DFT results

Compound	Symmetry	Method	Result
Mg2Ti2Se5	P-3	r2SCAN+rVV10	density 4.81 g/cm³; energy relative to the most stable decomposition products 65 meV per atom; cohesive energy Ec 4.35 eV per atom; DOS at the Fermi level 0.09 per eV per atom
LuYMn4	I-4m2	DFT-PBEsol	density 8.70 g/cm³; energy relative to the most stable decomposition products 96 meV per atom; DOS at the Fermi level 1.08 per eV per atom